In experiments on unstrained ZnS0.5Te0.5 (alloy), the band gap is 2.36 eV. When Zn2STe (R3m) (+2% biaxial strain in the (10-10) plane) is calculated with GLLB-SC, the calculated VBM–CBM gap is 0.6 eV.
We ran PET-OMat-S (machine-learned potential) on Cu2Ag2Sr3P4 (P-3m1) and found that its mean atomic volume is 22 A^3/atom.
When Al6BAs7 (R3m) is calculated with PET-MAD-S 1.6 (machine-learned potential), the frequency of the lowest Γ-point optical mode (negative values denote imaginary frequencies) is 41.28 cm-1.
We ran r²SCAN on M'-TaLuO4 (P2/c) and found that its E_form is -3.6 eV per atom.